Computed values

LiAuTe (F-43m); a learned potential, quasi-harmonic to first order, on a structure that the potential relaxed and DFT didn't; MLIP-predicted CLTE at T = 300 K, averaged over the three axes 21.0 ×10⁻⁶ K⁻¹; Grüneisen γ (300 K, ML potential) 2.25; constant-volume temperature derivative of pressure at 300 K from a machine-learned force field 4.09 MPa/K; a-axis CTE at 300 K (MLIP) 21.0 ×10⁻⁶ K⁻¹; α_b (300 K, MLIP) 21.0 ×10⁻⁶ K⁻¹; axial thermal expansivity (1/c)(dc/dT) at 300 K from an ML potential 21.0 ×10⁻⁶ K⁻¹
Dy-Pt-Ga compound DyPtGa (Pnma, No. 62); a learned potential, quasi-harmonic to first order, on a structure that the potential relaxed and DFT didn't; MLIP-predicted CLTE at T = 300 K, averaged over the three axes 10.6 ×10⁻⁶ K⁻¹; average linear CTE (300–1000 K, MLIP) 10.9 ×10⁻⁶ K⁻¹; Grüneisen γ (300 K, ML potential) 1.87; constant-volume temperature derivative of pressure at 300 K from a machine-learned force field 3.93 MPa/K; a-axis CTE at 300 K (MLIP) 16.3 ×10⁻⁶ K⁻¹; α_b (300 K, MLIP) 6.2 ×10⁻⁶ K⁻¹
Li₂CrO₃ (lithium chromium oxide) (Fddd, No. 70); a learned potential, quasi-harmonic to first order, on a structure that the potential relaxed and DFT didn't; MLIP-predicted CLTE at T = 300 K, averaged over the three axes 15.7 ×10⁻⁶ K⁻¹; Grüneisen γ (300 K, ML potential) 1.55; constant-volume temperature derivative of pressure at 300 K from a machine-learned force field 5.66 MPa/K; a-axis CTE at 300 K (MLIP) 11.0 ×10⁻⁶ K⁻¹; α_b (300 K, MLIP) 23.9 ×10⁻⁶ K⁻¹; axial thermal expansivity (1/c)(dc/dT) at 300 K from an ML potential 12.3 ×10⁻⁶ K⁻¹
Ir-In-Pb compound Ir₃In₃Pb₄ (Im3̄m, No. 229); a learned potential, quasi-harmonic to first order, on a structure that the potential relaxed and DFT didn't; MLIP-predicted CLTE at T = 300 K, averaged over the three axes 11.2 ×10⁻⁶ K⁻¹; average linear CTE (300–1000 K, MLIP) 11.4 ×10⁻⁶ K⁻¹; Grüneisen γ (300 K, ML potential) 1.99; constant-volume temperature derivative of pressure at 300 K from a machine-learned force field 3.68 MPa/K; a-axis CTE at 300 K (MLIP) 11.2 ×10⁻⁶ K⁻¹; α_b (300 K, MLIP) 11.2 ×10⁻⁶ K⁻¹